Calculated properties

compound  symmetry  theory  result
Ca9 In4 N1  I4/m  r2SCAN  occupation n_5s per In atom 1.6; occupied In 5s band center relative to the Fermi level -5.22 eV; occupation n_5p per In atom 3.4; occupied In 5p band center relative to the Fermi level -1.09 eV; occupation n_2p per N atom 4.9; occupied N 2p band center relative to the Fermi level -2.25 eV
Ge4 Ni4 Sc3  Immm  r2SCAN  occupation n_3d per Sc atom 1.9; occupied Sc 3d band center relative to the Fermi level -2.29 eV; occupation n_3d per Ni atom 8.9; occupied Ni 3d band center relative to the Fermi level -2.15 eV; occupation n_4s per Ge atom 1.4; occupied Ge 4s band center relative to the Fermi level -9.41 eV
Ga12 In3 Sn1  P4/mmm  r2SCAN  occupation n_5s per In atom 1.1; occupied In 5s band center relative to the Fermi level -4.71 eV; occupation n_5p per In atom 1.7; occupied In 5p band center relative to the Fermi level -4.20 eV; occupation n_4s per Ga atom 1.3; occupied Ga 4s band center relative to the Fermi level -5.24 eV
NbMn3  R-3m  r2SCAN  occupation n_4d per Nb atom 4.4; occupied Nb 4d band center relative to the Fermi level -2.03 eV; occupation n_3d per Mn atom 5.7; occupied Mn 3d band center relative to the Fermi level -2.97 eV
LaScAu4Al2  R-3m  r2SCAN  occupation n_5d per La atom 2.2; occupied La 5d band center relative to the Fermi level -2.38 eV; occupation n_4f per La atom 0.2; occupied La 4f band center relative to the Fermi level -2.27 eV; occupation n_3d per Sc atom 1.9; occupied Sc 3d band center relative to the Fermi level -2.88 eV
Hg1 Pd6 Th1  P4/mmm  r2SCAN  occupation n_5d per Hg atom 9.9; occupied Hg 5d band center relative to the Fermi level -7.17 eV
F6 Hg1 Sb1  P4_2/mcm  r2SCAN  occupation n_5d per Hg atom 10; occupied Hg 5d band center relative to the valence band maximum -5.20 eV; occupation n_5s per Sb atom 0.6; occupied Sb 5s band center relative to the valence band maximum -10.25 eV; occupation n_5p per Sb atom 0.8; occupied Sb 5p band center relative to the valence band maximum -6.95 eV
Au1 Ba1 Sb1 Sr1  F-43m  r2SCAN+rVV10  occupation n_5p per Sb atom 4.8; occupied Sb 5p band center relative to the valence band maximum -1.35 eV
Ba3 O9 Pu2 Sc1  P3m1  r2SCAN+U  occupation n_5f per Pu atom 4.7; occupied Pu 5f band center relative to the valence band maximum -1.73 eV; occupation n_2p per O atom 4.9; occupied O 2p band center relative to the valence band maximum -2.74 eV
Au1 Ga4 Ge3 Sr2  P-4m2  r2SCAN  occupation n_5d per Au atom 9.6; occupied Au 5d band center relative to the Fermi level -5.02 eV; occupation n_4s per Ga atom 1.3; occupied Ga 4s band center relative to the Fermi level -6.49 eV; occupation n_4p per Ga atom 2.2; occupied Ga 4p band center relative to the Fermi level -3.89 eV
In3AlAs4  P-43m  r2SCAN+rVV10  occupation n_5s per In atom 1.0; occupied In 5s band center relative to the valence band maximum -5.77 eV; occupation n_5p per In atom 1.7; occupation n_3p per Al atom 1.7; occupation n_4s per As atom 1.5; occupied As 4s band center relative to the valence band maximum -10.62 eV
Al1 B8 Nb2 Ti1  P6/mmm  r2SCAN  occupation n_3d per Ti atom 2.9; occupied Ti 3d band center relative to the Fermi level -3.63 eV; occupation n_4d per Nb atom 4.1; occupied Nb 4d band center relative to the Fermi level -4.19 eV; occupation n_3p per Al atom 1.4; occupied Al 3p band center relative to the Fermi level -8.78 eV
Nb1 Rb2 S1 Te2  P-1  r2SCAN+rVV10  occupation n_4p per Rb atom 6.0; occupied Rb 4p band center relative to the valence band maximum -11.19 eV; occupation n_4d per Nb atom 4.1; occupied Nb 4d band center relative to the valence band maximum -2.43 eV; occupation n_5s per Te atom 1.8; occupied Te 5s band center relative to the valence band maximum -10.14 eV
Cd1 O6 Pb2 U1  P2_1/c  r2SCAN  occupation n_6d per U atom 1.7; occupied U 6d band center relative to the valence band maximum -3.77 eV; occupation n_5f per U atom 2.5; occupied U 5f band center relative to the valence band maximum -1.93 eV; occupation n_2p per O atom 4.8; occupied O 2p band center relative to the valence band maximum -2.22 eV
Al13 S21 Tl3  Cm  r2SCAN  occupation n_6s per Tl atom 1.9; occupied Tl 6s band center relative to the valence band maximum -3.65 eV; occupation n_6p per Tl atom 0.7; occupation n_3p per Al atom 1.6; occupation n_3p per S atom 4.8; occupied S 3p band center relative to the valence band maximum -2.35 eV
Au1 Nb1 Ni1  C2/m  r2SCAN  occupation n_4d per Nb atom 4.4; occupied Nb 4d band center relative to the Fermi level -2.68 eV; occupation n_3d per Ni atom 8.8; occupied Ni 3d band center relative to the Fermi level -2.11 eV; occupation n_5d per Au atom 9.6; occupied Au 5d band center relative to the Fermi level -5.46 eV
Bi2 O5 P1  C2/c  r2SCAN  occupation n_2p per O atom 5.0; occupied O 2p band center relative to the valence band maximum -4.26 eV
C32H30N4O4  P-1  r2SCAN+rVV10  occupation n_2p per C atom 2.8; occupied C 2p band center relative to the valence band maximum -4.90 eV; occupation n_1s per H atom 0.7; occupied H 1s band center relative to the valence band maximum -5.70 eV; occupation n_2p per O atom 4.6; occupied O 2p band center relative to the valence band maximum -3.72 eV
In1 La1 Mg1 Sr1  P4mm  r2SCAN  occupation n_5d per La atom 2.5; occupied La 5d band center relative to the Fermi level -1.33 eV; occupation n_4f per La atom 0.1; occupied La 4f band center relative to the Fermi level -0.73 eV; occupation n_5s per In atom 1.4; occupied In 5s band center relative to the Fermi level -5.22 eV
Ag1 Ru5 Sc6  Immm  r2SCAN  occupation n_3d per Sc atom 1.8; occupied Sc 3d band center relative to the Fermi level -1.84 eV; occupation n_4d per Ru atom 7.6; occupied Ru 4d band center relative to the Fermi level -1.73 eV; occupation n_4d per Ag atom 9.7; occupied Ag 4d band center relative to the Fermi level -5.53 eV
Ti2GaSi  P21/m  r2SCAN  occupation n_3p per Si atom 3.0; occupied Si 3p band center relative to the Fermi level -3.39 eV
Cu5 S4 Sc1  Immm  r2SCAN  occupation n_3d per Cu atom 9.8; occupied Cu 3d band center relative to the valence band maximum -2.70 eV; occupation n_3d per Sc atom 1.8; occupation n_3p per S atom 5.0; occupied S 3p band center relative to the valence band maximum -4.99 eV
Ag5 Pd1 Se5  C2/m  r2SCAN  occupation n_4d per Ag atom 9.8; occupied Ag 4d band center relative to the Fermi level -4.19 eV; occupation n_4d per Pd atom 8.9; occupied Pd 4d band center relative to the Fermi level -3.31 eV; occupation n_4p per Se atom 4.6; occupied Se 4p band center relative to the Fermi level -3.30 eV
C18H54B2P2Si4  P-1  r2SCAN+rVV10  occupation n_3p per Si atom 1.9; occupation n_2p per B atom 2.8; occupied B 2p band center relative to the valence band maximum -1.03 eV; occupation n_2p per C atom 3.6; occupied C 2p band center relative to the valence band maximum -3.33 eV; occupation n_3p per P atom 2.7